Computed values

Calculations on the fluorine-fluorine pair (FO–FO) in θ-aluminum(III) oxide [C2/m] (charge +1, spin 1/2, on the O site with 3 Al at a mean 1.83 Å and the O site with 3 Al at a mean 1.79 Å, about C1 symmetry, nucleus: O with 3 Al at 1.76 to 1.88 Å, 3.07 Å from the atom with the most spin) with HSE06 (remark: this charge is never the stable one) yield a PAW-sphere p spin population of the atom of 0.019 electrons. With HSE06, we obtain for Li on Ga's site next to Si on Ga's site in beta-Ga2O3 [C2/m] (charge 0, spin 1/2, on the Ga site with 4 O at a mean 1.84 Å and the Ga site with 4 O at a mean 1.84 Å, about C1 symmetry, nucleus: O with 2 Ga at 1.89 to 2.01 Å and 1 Li at 1.99 Å, with the most spin) a PAW-sphere p spin population of the atom of 0.677 electrons. With HSE06, we obtain for the titanium-yttrium pair (TiZr–YZr) in monoclinic zirconium(IV) oxide [P2_1/c] (charge 0, spin 1/2, about C1 symmetry, nucleus: O with 1 Ti at 1.86 Å, 1 Zr at 2.14 Å and 1 Y at 2.47 Å, 2.33 Å from the atom with the most spin) (remark: a lower, rearranged state exists) a PAW-sphere p spin population of the atom of 0.184 electrons. With HSE06, we obtain for Si on Hf's site next to interstitial N in monoclinic HfO2 [P21/c] (charge +2, spin 1/2, about C1 symmetry, nucleus: N with 2 O at 1.30 to 1.32 Å and 1 Si at 1.78 Å, part of the defect and with the most spin) a PAW-sphere p spin population of the atom of 0.433 electrons.